Q: What does PBEsol give for the (100) surface of Sc2In2GaN5 (space group C2/m, no. 12) (4.6 Å thick film)?
A: The E_vac − EF is 4.82 eV.

Task: estimate the r2SCAN+rVV10 result for a neutral sodium vacancy defect (Vac(Na)) (site 1 of 2) in Na2MnGeO4 (space group Pc, no. 7) (periodic cell with 32 atoms).
Answer: theoretical largest spacing between adjacent energy levels near the Fermi level 1.478 eV and theoretical HOMO-LUMO gap 0.000 eV

Q: What does HSE12 give for TaPt (space group P4/nmm, no. 129)?
A: The electronic density of states near the Fermi level (within about 0.4 eV) is 0.314 states/eV per atom.

Task: estimate the PET-OMat-S (machine-learned potential) result for substitutional silver on the platinum site (Ag(Pt)) in VPt3 (space group Pm-3m, no. 221) (1/24 substitution).
Answer: ΔE_sub 1.16 eV

Q: What does r2SCAN give for substitutional indium on the palladium site (In(Pd)) in PdSe2 (space group Pa-3, no. 205) (1/8 substitution)?
A: The ΔE_sub is -0.07 eV.

Task: estimate the MACE-MPA-0+D3(BJ) (machine-learned potential) result for a nanosheet of CaMgP2Se6 (space group R3, no. 146) (3-layer).
Answer: energy of cleavage 0.30 J m-2

Q: What does SCAN+rVV10 give for Pd3Ni (space group P63/mmc, no. 194) (remark: doubtful: the cells may be in different spin or electronic states, so their differences needn't come from the stated change)?
A: The electronic density of states near the Fermi level (within about 0.2 eV) is 1.277 states/eV per atom and the DOS spin polarization near EF is -78.19 %.

Q: What does MS-B86bl give for Ni2CuAg5Al2 (space group Pm, no. 6) (remark: doubtful: it includes the strain energy of another functional's geometry)?
A: The formation energy referenced to the R3m phases of NiCu3Al and NiAg3Al is 16.12 meV/atom.